Calculated properties

a 6-atom Fe cluster on Ta(110), lowest form found, unreacted with the surface / r²SCAN+rVV10 (remark: this method missed its lab check) / Eb/n relative to isolated adatoms (positive = attractive): 0.22 eV / binding energy of one atom to the rest of the adsorbed cluster, relative to an isolated adatom (positive if bound): 0.31 eV / energy per metal atom referenced to the bulk phase of the metal: 0.30 eV / cohesive energy per atom of the adsorbed cluster, including its bonding to the surface, vs. free atoms (positive = bound): 4.58 eV / E_frag (4 + 2 atoms, fragments adsorbed): 0.43 eV / E_frag (3 + 3 atoms, fragments adsorbed): 0.33 eV
tetragonal (P42/nmc) HfO2 with Y on 6.25% of the cation sites and Mo on 3.12% of the cation sites, stress-free, one quasi-random Hf29Y2MoO64 cell / r²SCAN+rVV10 (remark: the cell is held, and may deform if free) / effective polar vibrational mode frequency: 180 1/cm
4H-SiC(000-1), with one H on each top C atom, etch step H2O2(g) → H2O (near the surface, with no covalent bond to it) + O (on the site's neighbour Si and a further C), with the surface's Si-C parted (the first reaction of H2O2 near the C-Si back bond of (*Si)3CH), 0.98 nm² cell / r²SCAN+rVV10 (remark: a structure isn't fully relaxed; on the hexagonally stacked one of this polytype's two terraces) / Δμ⊥ per cell (initial surface → TS, outward positive): -0.37 e Å
the reaction 3 Mo((CH3)3CN)2(N(CH3)2)2(g) + SiHCl3(g) → Mo3Si(s) + 6 CH3C(CH2)CH3(g) + 6 CH3NCH2(g) + 5 H2(g) + 3 N2(g) + 3 HCl(g) / r²SCAN+rVV10//rev-vdW-DF2 (remark: this method missed its lab check, putting depositions too far uphill) / reaction energy without zero-point or thermal corrections: 14.11 eV / ΔrG at 200 °C, pi = 1 bar for every gas: -1.53 eV / ΔrG at 300 °C, pi = 1 bar for every gas: -4.32 eV / ΔrG at 400 °C, pi = 1 bar for every gas: -7.11 eV